First-principles data

| crystal | symmetry | case | method | result |
|---|---|---|---|---|
| Zr2CN | P4/nmm, no. 129 | - | DFT-LDA | near-Fermi-level density of states (DOS, window half-width ≈ 0.4 eV) 0.200 states/eV per atom |
| InSbTe3 | P-1, no. 2 | - | PBE+D3(BJ) | near-Fermi-level density of states (DOS, window half-width ≈ 0.4 eV) 0.380 states/eV per atom |
| Al4Ni3CoMn4Si4 | P-43m, no. 215 | - | r2SCAN meta-GGA | near-Fermi-level density of states (DOS, window half-width ≈ 0.4 eV) 0.268 states/eV per atom |
| Al2Ga2N3As | P3m1, no. 156 | Zn_{Ga} defect (4-fold site), 1 in 8 | DFT (PBE) | near-Fermi-level density of states (DOS, window half-width ≈ 0.4 eV) 0.082 states/eV per atom |
| GaIrLi2 | F-43m, no. 216 | Hg_{Ga} defect, 1 in 8 | DFT (PBEsol) | near-Fermi-level density of states (DOS, window half-width ≈ 0.4 eV) 0.288 states/eV per atom |
| Fe6Co5Ni | Pmmm | - | DFT (PBE) | near-Fermi-level density of states (DOS, window half-width ≈ 0.4 eV) 0.836 states/eV per atom; spin polarisation of the electronic states near the Fermi level -63.07 %; largest atomic spin magnetic moment 2.812 Bohr magnetons |
| Fe2MoB4 | Immm, no. 71 | - | DFT (PBEsol) | near-Fermi-level density of states (DOS, window half-width ≈ 0.4 eV) 0.541 states/eV per atom; spin polarisation of the electronic states near the Fermi level -48.55 %; largest atomic spin magnetic moment 0.658 Bohr magnetons |
| SnGaTe2 | P4/mmm, no. 123 | - | r2SCAN meta-GGA | near-Fermi-level density of states (DOS, window half-width ≈ 0.4 eV) 0.455 states/eV per atom |